Calculated properties

Sb<sub>6</sub>Te<sub>5</sub>Se [P3m1, No. 156] by PBE+D4 (remark: doubtful: the gap is so narrow that the bands may be crossed or inverted) -> calculated band gap E<sub>g</sub> 0.1 eV
Si<sub>8</sub>GeC<sub>7</sub> [Pm, No. 6] by PET-MAD-S 1.6 (machine-learned potential) -> average volume per atom 12 A^3/atom
W<sub>2</sub>Se<sub>3</sub>S [Cm, No. 8] by PBE+D3(BJ) -> m<sub>h</sub>* (harmonic average over directions) 0.787 m_0
HgPbTe<sub>2</sub> [R3m, No. 160], isolated sheet, 2 monolayers by r2SCAN+D3(BJ) (remark: doubtful) -> E<sub>vac</sub> − E<sub>VBM</sub> 5.3 eV
cubic Ag<sub>2</sub>O(111) [Pn-3m, No. 224], d<sub>slab</sub> = 8.1 Å by PBEsol -> electron affinity (EA) 4.6 eV
CuZn, (110) film, about 8 Å thick, with Ag for the outermost Cu by PBEsol -> calculated band gap E<sub>g</sub> 0.0 eV
Al<sub>3</sub>CuHf<sub>2</sub> [R-3m, No. 166], neutral Al on the Cu site (AlCu), 24-site supercell, all Δμ = 0 relative to the elemental phases by PBE -> formation energy -0.3 eV
SnZnCa<sub>2</sub> [Amm2, No. 38] by PET-OMAD-S (machine-learned potential) -> frequency of the lowest Γ-point optical mode (negative values denote imaginary frequencies) 108.5 cm^-1
LuCsS<sub>2</sub>(11-20) [P6<sub>3</sub>/mmc, No. 194], d<sub>slab</sub> = 3.9 Å by PBEsol -> surface energy γ 0.4 J/m2
cubic CeO<sub>2</sub>, neutral O monovacancy (VO), 24-atom simulation cell, Ce-rich chemical potentials by PBE -> formation energy -1.7 eV
Ta<sub>8</sub>N<sub>5</sub> [P4/mmm, No. 123] by AM05 (remark: doubtful: it includes the strain energy of another functional's geometry) -> formation energy per atom -1.1 eV per atom
KBi2 [I41/amd], under +3.6% of biaxial strain in the (001) plane by PBE (remark: doubtful) -> electronic DOS in a window of about ±0.4 eV centered on the Fermi energy 0.513 states/eV per atom
Ga5AlAs6 [C222], neutral As vacancy (next to 4 Ga), 24-atom cell by PBE -> average nearest-neighbor outward relaxation at the defect site -0.098 Å, maximum host-atom displacement Δr<sub>max</sub> 0.510 Å
fluorite-type CoSi2 [Fm-3m], (111) surface, 9.2 Å film by PBEsol -> workfunction 5.2 eV; vs experimental value: CoSi2 (Fm-3m): work function = 4.4 eV
ScIn2GaO6 [P-6m2], (11-20) surface, 5.1 Å film by PBE -> calculated band gap E<sub>g</sub> 1.5 eV
wurtzite InN(11-20) [P6<sub>3</sub>mc, No. 186], d<sub>slab</sub> = 7.1 Å by HSE06 -> calculated band gap E<sub>g</sub> 1.3 eV; vs experimental value: bulk InN (wurtzite, P63mc): band gap = 0.7 eV (298 K, approximate)
GeBiInTe<sub>4</sub>, Zr on the Bi site (ZrBi) in a sheet, +1% in-plane biaxial strain, 1 in 4 substituted by PBE (remark: doubtful) -> total spin magnetic moment of the cell 0.313 μB, maximum site-projected spin moment 0.029 μB
Au3CuSn4 [C2/m], (100) surface, 10.8 Å film by PBEsol -> workfunction 4.6 eV
In<sub>5</sub>PAs<sub>3</sub>Sb(11-20) [R3m, No. 160], d<sub>slab</sub> = 8.7 Å by PBE+D3(BJ) -> electron affinity (EA) 4.0 eV
Cd<sub>2</sub>ZnMg<sub>3</sub>Te<sub>6</sub>(010) [Cm, No. 8], d<sub>slab</sub> = 20.4 Å by PBEsol+D3 (remark: doubtful: it includes the strain energy of another functional's geometry) -> surface energy γ 0.5 J/m2
Bi, (11-20) slab, ~9 Å thick, outermost Bi replaced by Ge by PBE -> mean nearest-neighbor separation 2.669 Å, vertical height h between the lowest and highest atoms 5.964 Å, d<sub>NN</sub> between a substituted site and the rest of the film 2.843 Å
orthorhombic ZnGeN<sub>2</sub>(100) [Pna2<sub>1</sub>, No. 33], d<sub>slab</sub> = 8.3 Å by MACE-MPA-0 (machine-learned potential) -> surface energy γ 1.5 J/m2
Co<sub>3</sub>Ta(0001) [R-3m, No. 166], d<sub>slab</sub> = 16.4 Å by PBEsol -> surface energy γ 3.0 J/m2
LiBO<sub>2</sub>(010) [P2<sub>1</sub>/c, No. 14], d<sub>slab</sub> = 10.9 Å by LDA -> electron affinity (EA) 1.4 eV